DFT results

DFT-r2SCAN predicts that Sc2TaNbPd12 (I4/mmm) has a density of 10.99 g/cm³, a mean distance to the nearest neighbour of 2.766 Å, a lattice constant a of 5.587 Å, a lattice constant c of 15.88 Å, a mean distance from Nb to its 12 nearest neighbours of 2.772 Å and a mean distance from Ta to its 12 nearest neighbours of 2.768 Å.
DFT-r2SCAN predicts that Cu8In6Sn6BiSb3 (Pm) has a density of 7.772 g/cm³, a mean distance to the nearest neighbour of 2.739 Å, a lattice constant a of 7.893 Å, a lattice constant b of 4.519 Å, a lattice constant c of 15.13 Å and a β of the conventional cell of 100.4 °.
DFT-r2SCAN gives MgCdPt3Si (R3m) a density of 12.71 g/cm³, a mean distance to the nearest neighbour of 2.575 Å, a mean distance from Mg to its 16 nearest neighbours of 3.083 Å and a mean distance from Cd to its 16 nearest neighbours of 3.084 Å.
DFT-r2SCAN predicts that Ag10AlCd (C2/m) has a density of 9.727 g/cm³, a mean distance to the nearest neighbour of 2.859 Å, a lattice constant a of 9.662 Å, a lattice constant b of 8.764 Å, a lattice constant c of 4.997 Å and a β of the conventional cell of 100.6 °.
DFT-r2SCAN predicts that Li4Nb4SO7 (Cm) has a density of 5.435 g/cm³, a mean distance to the nearest neighbour of 2.101 Å, a lattice constant a of 22.42 Å, a lattice constant b of 2.960 Å, a lattice constant c of 5.115 Å and a β of the conventional cell of 102.0 °.
DFT-r2SCAN predicts that MgAg2SiTeS3 (Cm) has a density of 4.320 g/cm³, a mean distance to the nearest neighbour of 2.329 Å, a lattice constant a of 8.142 Å, a lattice constant b of 7.835 Å, a lattice constant c of 7.150 Å and a β of the conventional cell of 124.0 °.
DFT-PBEsol predicts that Co2Ni5RuGe2Si6 (P1) has a density of 7.438 g/cm³, a mean distance to the nearest neighbour of 2.335 Å, a lattice constant a of 6.376 Å, a lattice constant b of 6.379 Å, a lattice constant c of 6.387 Å and a mean distance from Ni to its 13 nearest neighbours of 2.582 Å.
DFT-PBEsol gives Mg6Zn3HgS2Te8 (Cm) a density of 4.557 g/cm³, a mean distance to the nearest neighbour of 2.626 Å, a lattice constant a of 36.03 Å, a lattice constant b of 4.367 Å, a lattice constant c of 7.557 Å and a β of the conventional cell of 94.00 °.
DFT-HSE06 predicts that SnCd2HgS4 (I-4) has a density of 5.049 g/cm³, a mean distance to the nearest neighbour of 2.589 Å, a lattice constant a of 6.063 Å, a lattice constant c of 12.03 Å, a mean distance from Hg to its 4 nearest neighbours of 2.586 Å and a mean distance from Cd to its 4 nearest neighbours of 2.562 Å.
DFT-r2SCAN gives La2Mn2Rh3B4 (Fmmm) a density of 7.989 g/cm³, a mean distance to the nearest neighbour of 2.296 Å, a lattice constant a of 5.427 Å, a lattice constant b of 9.988 Å, a lattice constant c of 11.34 Å and a mean distance from Mn to its 4 nearest neighbours of 2.103 Å.
DFT-HSE06 predicts that Sc3Cu3SeS5 (P31m) has a density of 4.133 g/cm³, a mean distance to the nearest neighbour of 2.367 Å, a lattice constant a of 6.545 Å, a lattice constant c of 6.116 Å, a mean distance from Se to its 3 nearest neighbours of 2.493 Å and a mean distance from S to its 3 nearest neighbours of 2.407 Å.
DFT-PBEsol predicts that FeCo4Pd4Pt (Pmm2) has a density of 11.81 g/cm³, a mean distance to the nearest neighbour of 2.613 Å, a lattice constant a of 2.638 Å, a lattice constant b of 3.681 Å, a lattice constant c of 13.21 Å and a mean distance from Pt to its 12 nearest neighbours of 2.623 Å.
DFT-HSE06 predicts that Cd2Zn6SeSTe6 (Cm) has a density of 5.439 g/cm³, a mean distance to the nearest neighbour of 2.582 Å, a lattice constant a of 28.27 Å, a lattice constant b of 4.326 Å, a lattice constant c of 7.488 Å and a β of the conventional cell of 95.05 °.
DFT-r2SCAN gives WMo3P6Sb2 (Cm) a density of 7.592 g/cm³, a mean distance to the nearest neighbour of 2.382 Å, a lattice constant a of 11.73 Å, a lattice constant b of 3.222 Å, a lattice constant c of 10.44 Å and a β of the conventional cell of 91.96 °.
DFT-r2SCAN gives Sn5PbO8 (P2/m) a density of 6.557 g/cm³, a mean distance to the nearest neighbour of 2.144 Å, a lattice constant a of 7.438 Å, a lattice constant b of 3.311 Å, a lattice constant c of 9.551 Å and a β of the conventional cell of 90.57 °.
DFT-r2SCAN gives Nb6TeS (Pm-3) a density of 8.619 g/cm³, a mean distance to the nearest neighbour of 2.639 Å, a lattice constant a of 5.170 Å, a mean distance from Te to its 12 nearest neighbours of 2.897 Å and a mean distance from S to its 12 nearest neighbours of 2.883 Å.